First-principles data

PET-OMat-S (machine-learned potential) run on InGaAsSb [Pmm2], neutral Sb-on-As antisite defect (Sb_As), 32-atom supercell, elemental reference states finished: formation energy = 0.26 eV
GGA-PBE run on TiS [P-6m2], neutral Ti-on-S antisite defect (Ti_S), supercell size: 36 atoms, chemical potential limit: Ti-rich (remark: doubtful: it includes the strain energy of another functional's geometry) finished: formation energy = 2.95 eV
SevenNet-l3i5 (machine-learned potential) run on InGa3As2Sb2 [Amm2], neutral Sb-on-As antisite defect (Sb_As), 32-atom supercell, elemental reference states finished: formation energy = 0.36 eV
PET-OMAD-S (machine-learned potential) run on Ti2PtNiSi2 [Pmn21], neutral Pt vacancy defect (v_Pt), 24-atom supercell, elemental reference states finished: formation energy = 2.87 eV